crystal, symmetry, system, theory, result
Ir2Ru3Si4Zn, C2/m, -, r²SCAN, mass per unit volume 11.32 g/cm3; energy above the convex hull of competing phases 78 meV atom⁻¹; E_coh per atom 5.85 eV/atom; DOS at the Fermi level 0.16 per eV per atom
HfSn2, Fddd, -, r²SCAN, mass per unit volume 9.19 g/cm3; energy above the convex hull of competing phases 98 meV atom⁻¹; E_coh per atom 4.46 eV/atom; DOS at the Fermi level 0.58 per eV per atom
CaGa2Te4, I-4, -, r²SCAN, mass per unit volume 4.77 g/cm3; energy above the convex hull of competing phases 70 meV atom⁻¹; E_coh per atom 3.18 eV/atom
Be3CdS5Zn, P1, -, r²SCAN+rVV10, mass per unit volume 3.56 g/cm3; energy above the convex hull of competing phases 36 meV atom⁻¹; E_coh per atom 4.06 eV/atom
TmMg2, P4/nmm, -, r²SCAN, mass per unit volume 4.79 g/cm3
NiPtAl2, Fm-3m, -, r²SCAN, mass per unit volume 9.71 g/cm3; energy above the convex hull of competing phases 40 meV atom⁻¹; E_coh per atom 5.23 eV/atom; DOS at the Fermi level 0.37 per eV per atom
Al3Ca, Cmcm, non-spin-polarized, r²SCAN, mass per unit volume 2.28 g/cm3; E_coh per atom 3.46 eV/atom; DOS at the Fermi level 0.325 per eV per atom
Li4Ca3Ge2N6, C2/m, -, r²SCAN, mass per unit volume 3.56 g/cm3; energy above the convex hull of competing phases -35 meV atom⁻¹; E_coh per atom 4.09 eV/atom
O5Sc2Zr, C2/c, -, r²SCAN, mass per unit volume 4.35 g/cm3; energy above the convex hull of competing phases 62 meV atom⁻¹; E_coh per atom 7.23 eV/atom
Ni3Sb3Ti2, Imm2, -, r²SCAN, mass per unit volume 7.07 g/cm3; energy above the convex hull of competing phases 51 meV atom⁻¹; E_coh per atom 4.40 eV/atom; DOS at the Fermi level 0.46 per eV per atom
PTe2V2, R-3m, -, r²SCAN+rVV10, mass per unit volume 6.05 g/cm3; energy above the convex hull of competing phases 102 meV atom⁻¹; E_coh per atom 4.28 eV/atom; DOS at the Fermi level 0.40 per eV per atom
Hf2N3Na, P63/mmc, -, r²SCAN, mass per unit volume 9.24 g/cm3; energy above the convex hull of competing phases 8 meV atom⁻¹; E_coh per atom 6.35 eV/atom